BiSbTe₃ (P2/m), point defect Mo_Sb, an ordered alloy, in the growth that favours it most, with chemical potentials relative to the elements of -0.48 eV for Mo and 0 eV for Sb by r²SCAN+rVV10 with HSE06 band edges (remark: an unsure finite-size correction; the defect may not keep this charge in a larger cell; not checked against measurements) => formation energy with Fermi level at valence band top (charge +2) 1.47 eV, formation energy with Fermi level at valence band top (charge +1) 1.21 eV
HfZrO₄ (Cmmm), point defect Ptᵢ, in the growth that favours it most, with chemical potentials relative to the elements of 0 eV for Pt by r²SCAN with HSE06 band edges (remark: a lower state may be missing; an unsure finite-size correction; not checked against measurements) => formation energy with Fermi level at valence band top (charge +4) -5.04 eV
hexagonal MoTe₂, point defect Ni_Mo, in the growth that favours it most, with chemical potentials relative to the elements of -0.14 eV for Ni and -0.33 eV for Mo by r²SCAN+rVV10 with HSE06 band edges (remark: not checked against measurements) => formation energy with Fermi level at valence band top (charge +1) 1.39 eV, formation energy with Fermi level at valence band top (charge 0) 1.86 eV, formation energy with Fermi level at valence band top (charge -1) 2.69 eV, formation energy with Fermi level in mid gap 1.86 eV
rock-salt PbSe, point defect Auᵢ, in the growth that favours it most, with chemical potentials relative to the elements of 0 eV for Au by r²SCAN+rVV10 with HSE06 band edges + a hydrogenic model with r²SCAN's band mass (remark: a lower state may be missing; not checked against measurements) => formation energy with Fermi level at valence band top (charge 0) 1.71 eV
InAl₃As₄ (P4̄3m), point defect Cu_In, an ordered alloy, in the growth that favours it most, with chemical potentials relative to the elements of 0 eV for Cu and -0.77 eV for In by r²SCAN with HSE06 band edges + a polaron self-interaction correction (remark: not checked against measurements) => formation energy with Fermi level at valence band top (charge -1) 1.96 eV, formation energy with Fermi level in mid gap 0.89 eV
ZrSiO4 (I41/amd), Cd on Si's site, in the growth that favours it most, with chemical potentials relative to the elements of -1.51 eV for Cd and -7.11 eV for Si by r²SCAN with HSE06 band edges (remark: not converged with the cell's size; not checked against measurements) => formation energy with Fermi level at valence band top (charge +2) 3.11 eV, formation energy with Fermi level at valence band top (charge +1) 3.99 eV, formation energy with Fermi level at valence band top (charge 0) 6.13 eV, formation energy with Fermi level at valence band top (charge -1) 7.67 eV, formation energy with Fermi level at valence band top (charge -2) 9.83 eV, formation energy with Fermi level in mid gap 3.38 eV
monoclinic ZrO₂ (P2₁/c), point defect Cᵢ, in the growth that favours it most, with chemical potentials relative to the elements of 0 eV for C by r²SCAN with HSE06 band edges (remark: a lower state may be missing; not checked against measurements) => formation energy with Fermi level at valence band top (charge -1) 9.19 eV, formation energy with Fermi level at valence band top (charge -2) 12.60 eV
diamond-cubic Ge (Fd3̄m), point defect Cu_Ge, in the growth that favours it most, with chemical potentials relative to the elements of 0 eV for Cu and 0 eV for Ge by r²SCAN with HSE06 band edges (remark: an unsure finite-size correction; not checked against measurements) => formation energy with Fermi level at valence band top (charge 0) 1.83 eV
InAl3P4 (P-43m), Pt on In's site, an ordered alloy, in the growth that favours it most, with chemical potentials relative to the elements of -1.34 eV for Pt and -0.24 eV for In by r²SCAN with HSE06 band edges (remark: an unsure finite-size correction; not checked against measurements) => formation energy with Fermi level at valence band top (charge -3) 8.74 eV
Ga₃AlP₄ (P4̄3m), point defect Ru_Al, an ordered alloy, in the growth that favours it most, with chemical potentials relative to the elements of -0.7 eV for Ru and -0.81 eV for Al by r²SCAN with HSE06 band edges (remark: not checked against measurements) => formation energy with Fermi level at valence band top (charge +2) 1.74 eV, formation energy with Fermi level at valence band top (charge +1) 1.22 eV, formation energy with Fermi level at valence band top (charge 0) 2.34 eV, formation energy with Fermi level at valence band top (charge -1) 3.83 eV, formation energy with Fermi level at valence band top (charge -2) 5.81 eV, formation energy with Fermi level at valence band top (charge -3) 8.55 eV
As2Se3 (C2/m), Ag on As's site, on the 4i site with 6 Se neighbours at a mean 2.68 Å, in the growth that favours it most, with chemical potentials relative to the elements of -0.26 eV for Ag and -0.31 eV for As by r²SCAN+rVV10 with HSE06 band edges (remark: not checked against measurements) => formation energy with Fermi level at valence band top (charge 0) 1.02 eV, formation energy with Fermi level at valence band top (charge -1) 1.26 eV, formation energy with Fermi level at valence band top (charge -2) 1.54 eV, formation energy with Fermi level at valence band top (charge -4) 3.40 eV, formation energy with Fermi level in mid gap 0.48 eV